Calculated properties

r²SCAN predicts that Mg3 S4 Se2 Sn3 (space group P3m1) has a formation enthalpy of -0.96 eV atom⁻¹.
r²SCAN gives CaMg2NP (space group P4/mmm) a formation enthalpy of -0.98 eV atom⁻¹.
r²SCAN gives Mo1 Pd2 (space group I4/mmm) a formation enthalpy of 0.08 eV atom⁻¹.
SevenNet-l3i5 (machine-learned potential) gives Ag1 Cu1 Pd1 (space group P3m1) a formation enthalpy of 0.01 eV atom⁻¹.
LDA predicts that Ge2 P3 Sb1 Zn2 (space group C2) has a formation enthalpy of -0.03 eV atom⁻¹.
r²SCAN gives InSnAs (space group F-43m) a formation enthalpy of 0.25 eV atom⁻¹.
GGA-PBEsol predicts that TiHfWC3 (space group Imm2) has a formation enthalpy of -0.67 eV atom⁻¹.
SevenNet-l3i5 (machine-learned potential) gives Co1 Ge1 Nb1 (space group P6_3mc) a formation enthalpy of -0.42 eV atom⁻¹.
r²SCAN predicts that Ga1 In1 Sb2 (space group P-4m2) has a formation enthalpy of -0.22 eV atom⁻¹.
optPBE-vdW gives Hg6SeSTe4 (space group C2) a formation enthalpy of -0.08 eV atom⁻¹.
MS2 predicts that HfSi (space group Fm-3m) has a formation enthalpy of -0.45 eV atom⁻¹. In the lab, HfSi (Pnma) shows a formation enthalpy of -142 kJ/mol (298 K).
HSE gives Ag8 Ni1 (space group I4/mmm) a formation enthalpy of 0.10 eV atom⁻¹.